{"compound": "amorphous ternary oxide containing gallium and zinc in a mole ratio of 2 to 1", "system": "H atom (neighbours Ga at 1.61 Å (which has 3 O), Ga at 1.75 Å (4 O); nearest O at 2.57 and 2.57 Å) at an O vacancy with one H 3.6 Å away (charge -1; as H on metal; the missing O was bonded to 2 Ga and 1 Zn; the metals nearest to the vacant site are Ga at 1.5 Å, Ga at 1.6 Å, Zn at 2.1 Å, Ga at 3.2 Å and Ga at 3.2 Å)", "method": "HSE06 on r2SCAN geometries", "remark": "such values missed their lab check, which had only other elements; a learned potential made the glass; metals trap two of the electrons; includes a lasting rearrangement of the glass", "nuclear quadrupole coupling constant C_Q of ²H [MHz]": 0.091, "quadrupole asymmetry parameter η": 0.26}